First-principles data

DFT (r2SCAN) run on Ga₂NiFe₅ (space group No. 139) finished: density of states within about 0.2 eV of the Fermi energy = 0.563 states/eV per atom, spin polarisation near the Fermi level = -52.23 %, maximum atom-resolved spin moment = 2.692 μB